Task: estimate the r²SCAN result for V₂MoMnB₄ [Pmm2, #25].
Answer: formation energy from the elements -0.69 eV per atom

Task: estimate the r²SCAN result for NaMg₃(HAsO₄)₂(AsO₄) [C2/c, #15].
Answer: formation energy from the elements -1.96 eV per atom